Computed values

According to r²SCAN, Hf3ZrO8 (hafnium zirconium oxide) in Amm2, #38 has a V/N of 11.0 Å3/atom.